Compound	Space group	Functional	Mean atomic volume [Å^3/atom]
KNa₃S₄	No. 187	DFT (r2SCAN)	24.6